Computed values

crystal  symmetry  theory  ΔH$_{f}$ [eV/atom]
Li$_{6}$HgBi intermetallic  P$\bar{6}$m2, no. 187  r2SCAN+rVV10  -0.38
LiCu$_{2}$ intermetallic  R$\bar{3}$m, no. 166  optB86b-vdW  0.00